With DFT-LDA, we obtain for a 6-layer stack of InSe in AbbA BccB CaaC AbbA BccB CaaC stacking (stacking written from the bottom layer up, anion sites capitalized) (remark: not checked against measurements) a mean electrostatic potential at layer 2's atoms minus layer 1's (from the bottom) of 9.4 mV, a mean electrostatic potential at layer 3's atoms minus layer 2's (from the bottom) of -5.9 mV, a mean electrostatic potential at layer 4's atoms minus layer 3's (from the bottom) of -8.1 mV, a mean electrostatic potential at layer 5's atoms minus layer 4's (from the bottom) of -12.1 mV and a mean electrostatic potential at layer 6's atoms minus layer 5's (from the bottom) of -33.8 mV.